Simulation summary

compound; system; theory; remark; quadrupole coupling C_Q of ¹⁷O [MHz]; field-gradient asymmetry η
a-InGaZnO4; "O atom (of a hydroxyl; neighbours Zn at 1.98 Å (which has 5 O), Zn at 2.14 Å (5 O), In at 2.36 Å (6 O); H at 0.967 Å; 0.97 Å from the defect) at interstitial H (charge -1; as a hydroxyl; nearest metals Zn at 2.5 Å, Zn at 2.5 Å, Ga at 2.7 Å, In at 2.9 Å and Ga at 3.0 Å)"; LAK on r²SCAN geometries; "such values missed their lab check; a learned potential made the glass; it may ionize in a larger cell; metals trap two of the electrons, and in HSE06 such forms are almost never as stable as charge +1"; -6.74; 0.23